Calculated properties

Ca3MnNiO6 [R-3c], Sn substituting for Mn, 1 in 4; DFT (PBEsol) (remark: not the ground state); total spin moment per cell 17 μB; maximum local spin moment 2.418 μB